crystal  symmetry  case  method  remark  result
ReRh2  Immm  -  DFT-HSE06  -  calculated energy band gap 0.00 eV
SrLaZnNbO6  P1  same cell size and shape as BaLaZnNbO6  RS-DDH  -  calculated minimum direct energy gap 5.434 eV
Hf2TaNbC4  Cmmm  -  TPSS  doubtful: it includes the strain energy of another functional's geometry  E_f -0.93 eV atom⁻¹
titanium(IV) nitride (Ti3N4)  R-3m  -  PET-OMAD-S (machine-learned potential)  -  average volume per atom 9.7 Å3/atom
Al3Ga2Sb2As3  Cm  -1% (001) biaxial strain  HISS  -  calculated minimum direct energy gap 1.932 eV; strain energy per atom 2.144 meV per atom; direction-averaged in-plane stress σ_ip (positive for tension) -1.400 GPa
Zr2NbCo2  Immm  -  MACE-MPA-0 (machine-learned potential)  -  average volume per atom 17.1 Å3/atom
Li2PtH6  Fm-3m  +3.6% biaxial strain in the (001) plane  DFT-r2SCAN  without LO-TO splitting  highest-frequency Γ mode without LO–TO splitting 2200 cm^-1
delafossite silver aluminate  R-3m  -1.6% (0001) biaxial strain  OFR2  -  strain energy per atom 7.125 meV per atom; direction-averaged in-plane stress σ_ip (positive for tension) -6.475 GPa
titanium monosulfide (TiS)  P-6m2  strained +2.25% in shear between [1-100] and [0001]  DFT-r2SCAN  -  electronic density of states near the Fermi level (within about 0.2 eV) 0.164 states/eV per atom; mean Fermi speed 2.405 10⁵ m/s; strain energy per atom 3.379 meV per atom; τ_shear 3.239 GPa
Sr2PdAgP2  P-6m2  -  PET-OMat-S (machine-learned potential)  -  modulus of rigidity (Hill average) 28.67 GPa; modulus of elasticity (Hill average) 74.56 GPa; stiffness matrix element C11 122.4 GPa; stiffness matrix element C12 66.43 GPa; stiffness matrix element C13 33.03 GPa; stiffness matrix element C33 78.32 GPa
K2TeI4  I4/mmm  -  BEEF-vdW  -  E_f -1.09 eV atom⁻¹
Pb8S3Se4Te  R3m  -  DFT-PBEsol  -  E_f -0.52 eV atom⁻¹
PbTe2  I4/mcm  -  LAK  -  electronic density of states near the Fermi level (within about 0.2 eV) 0.037 states/eV per atom
L12 Pt3Ag  -  -  DFT-r2SCAN  without LO-TO splitting  highest-frequency Γ mode without LO–TO splitting 198 cm^-1
In3AlNP3  Cm  strained +1.8% in shear between [001] and [010]  GFN1-xTB (tight binding)  -  lowest zone-center optical phonon frequency (negative if imaginary) 42.30 cm^-1
CaNa2SiSTe3  Cm  -  DFT-r2SCAN  -  hole eff. mass (directional harmonic avg.) 0.561 mₑ
Ta2NbWRu2  Cmmm  under an applied pressure of 10 GPa  r2SCAN+SOC  -  electronic density of states near the Fermi level (within about 0.2 eV) 0.599 states/eV per atom
HfZrTi2N4  I4/mmm  -  PET-OMAD-S (machine-learned potential)  without LO-TO splitting  highest-frequency Γ mode without LO–TO splitting 635 cm^-1
ErPtBi  F-43m  -  DFT-r2SCAN  -  net spin moment 0.97 μ_B/atom
NbTiSi  I4/mmm  -  DFT-HSE06  without LO-TO splitting  highest-frequency Γ mode without LO–TO splitting 419 cm^-1
Co4Ni5  I4/mmm  -  MACE-MPA-0 (machine-learned potential)  -  modulus of rigidity (Hill average) 113.5 GPa; modulus of elasticity (Hill average) 290.4 GPa; stiffness matrix element C11 398.4 GPa; stiffness matrix element C12 99.80 GPa; stiffness matrix element C13 166.0 GPa; stiffness matrix element C33 312.1 GPa
AgCu2Al  Pmm2  -  DFT-PBEsol  -  average volume per atom 13.5 Å3/atom
Ag5In  P2/m  -  PET-OMAD-S (machine-learned potential)  -  highest Γ-point phonon frequency of the simulation cell 171.4 cm^-1
BAl4Sb5  I-4  -  evGW0@r2SCAN  -  calculated minimum direct energy gap 2.127 eV